r2SCAN run on Sc₂RhPtAl₄ (space group #38) finished: quadrupole asymmetry parameter for rhodium = 0.20, main component V_zz of the EFG tensor at Pt = 12.1 ×10²¹ V/m², quadrupole asymmetry parameter for platinum = 0.72
r2SCAN + SOC run on Hg₂TeO₃ (space group #28), hole-type charge carriers finished: thermoelectric power at room temperature and a carrier density of 1e+21 cm⁻³ = 28 μV K⁻¹
r2SCAN + SOC run on MnRhGe (space group #194) finished: magnetic anisotropy energy density = 1.83 MJ/m³, MAE = 0.49 meV per magnetic atom
r2SCAN + SOC run on VFeCoZn (space group #216) finished: magnetic anisotropy energy density = -0.14 MJ/m³, MAE = -0.020 meV per magnetic atom
r2SCAN run on Ba5Mg2Zn (space group Pbam) finished: main component V_zz of the EFG tensor at Mg = 0.37 ×10²¹ V/m², quadrupole asymmetry parameter for magnesium = 0.55, Mg NQCC (absolute value) = 1.77 MHz, highest Mg NQR frequency = 0.505 MHz, main component V_zz of the EFG tensor at Zn = 3.23 ×10²¹ V/m², quadrupole asymmetry parameter for zinc = 0.31
r2SCAN + SOC run on Mn₃CoRu₂As₃ (space group #38) finished: magnetic anisotropy energy density = 0.045 MJ/m³, MAE = 0.012 meV per magnetic atom
r2SCAN run on Rb₃LiCd₂F₉ (space group #164) finished: magnetic ordering (Curie) temperature = 85 K
r2SCAN run on Zr₂Mn₃Al (space group #12) finished: universal elastic anisotropy index = 0.07